| crystal | space group | case | theory | remark | result | experimental value |
|---|---|---|---|---|---|---|
| NiAs-type CrTe | P63/mmc | - | PBEsol | - | magnetic moment per atom 1.7 μB per atom | saturation moment per atom 1.23 μB (B8_1 (NiAs type), given as 2S) |
| NiAl | - | (11-20) film, slab thickness ca. 8 Å, Miller indices {110} in the underlying cubic lattice, Sn substitution at the outermost Al positions | rev-vdW-DF2 | - | density of states within about 0.2 eV of the Fermi energy 0.699 states/eV per atom | - |
| 1T-PtSe₂ | - | sheet, number of layers: 2 | vdW-DF-C09 | - | calculated direct band gap 0.877 eV | - |
| BaSeS | #9 | - | PET-OMat-S (machine-learned potential) | - | bulk modulus 31 GPa | - |
| WSeTe | P-3m1 | sheet, 2 layers | rVV10 | - | EA 3.5 eV | - |
| MgBi | - | (11-20) film, roughly 9 Å in thickness, outermost Mg sites occupied by Zn | PBE | - | density of states within about 0.2 eV of the Fermi energy 0.315 states/eV per atom | - |
| MoC | - | (11-20) film, roughly 7 Å in thickness, outermost C sites occupied by Si | PBE | - | density of states within about 0.2 eV of the Fermi energy 0.608 states/eV per atom | - |
| antifluorite Be2B | Fm-3m | (110) surface, 9.7 Å film | PBE | - | density of states within about 0.2 eV of the Fermi energy 0.258 states/eV per atom | - |
| Al2Ga3As5 | Cm | Ge substituting for Al (site 2 of 2), 1 in 6 | PBE | doubtful | substitution energy 1.4 eV | - |
| InGa₂Al₂As₅(112̄0) surface | #160 | slab thickness = 6.1 Å | LDA | - | ionization potential 5.3 eV | - |
| BiSb₃Se₃Te₃ | #8 | point defect As_{Se} (site 2 of 3), 1 in every 9 substituted | PBE+D3(BJ) | doubtful | M_tot per cell 0.449 μB; maximum spin magnetic moment on a single atom 0.040 μB | - |
| Cd₂ZnTe₃ | #156 | point defect Li_{Zn}, 1 in every 4 substituted | PBEsol | - | substitution energy -0.2 eV | - |